Calculated properties

Crystal, Space group, Functional, Result
NiZr2S4, Cm, r2SCAN meta-GGA, electron effective mass for density of states calculations 2.4 m₀; effective density of states in the conduction band at room temperature 9.1e+19 cm^-3; E_CB2 − E_CB1 0.36 eV; effective mass of holes 0.50 m₀; DOS effective mass m*_DOS (holes) 0.52 m₀; 300 K effective density of valence-band states NV 9.5e+18 cm^-3
CaLaMg4Pt2, No. 38, r2SCAN meta-GGA, shear elastic modulus 27.5 GPa; modulus of elasticity in tension 71.2 GPa; Poisson coefficient 0.30; calculated density 5.99 g/cm^3; bulk modulus under hydrostatic loading 58.0 GPa; universal anisotropic index 0.49
α-Gd2NCl3, -, r2SCAN meta-GGA, "Gd 5d orbital occupancy per atom 1.5; gadolinium 5d band centre (filled states only, valence band top at zero) -2.23 eV; Gd 4f orbital occupancy per atom 7.1; gadolinium 4f band centre (filled states only, valence band top at zero) -3.28 eV; N 2p orbital occupancy per atom 4.0; nitrogen 2p band centre (filled states only, valence band top at zero) -0.58 eV"
Sc2HfTiN4, P2/m, r2SCAN meta-GGA, plasma energy ħω_p 5.53 eV; RMS Fermi velocity 6.70 ×10⁵ m/s; product of resistivity and mean free path 11.3 ×10⁻¹⁶ Ω m²; lowest plasma frequency ωp 5.36 eV; largest intraband plasma frequency 5.70 eV; ρλ along the most favorable axis 10.7 ×10⁻¹⁶ Ω m²
Cs2KGaP2, No. 72, r2SCAN+rVV10, shortest Ga–P bond length 2.46 Å; shortest K–P bond length 3.18 Å; shortest Cs–P bond length 3.42 Å
Li4Yb(BO3)2, Pnnm, r2SCAN meta-GGA, shortest B–O bond length 1.38 Å; shortest Li–O bond length 1.92 Å; shortest Yb–O bond length 2.34 Å
Ca3ZnGe3, No. 12, r2SCAN meta-GGA, V/N 22.8 Å³/atom
RbNaGeO3, No. 33, r2SCAN meta-GGA, average net Bader charge per Rb atom 0.85 e; average net Bader charge per Na atom 0.88 e; average net Bader charge per Ge atom 2.39 e; average net Bader charge per O atom -1.37 e
Ti6Pt7Ga16, No. 225, r2SCAN meta-GGA, D(EF) 0.35 per eV per atom
Rb2InBr3, C2/c, r2SCAN+rVV10, me* 0.93 m₀
NbRh, No. 123, r2SCAN meta-GGA, product of resistivity and electron mean free path along the least favourable axis 5.92 ×10⁻¹⁶ Ω m²
Y2FeCoAl4, No. 38, r2SCAN meta-GGA, product of resistivity and electron mean free path along the least favourable axis 37.9 ×10⁻¹⁶ Ω m²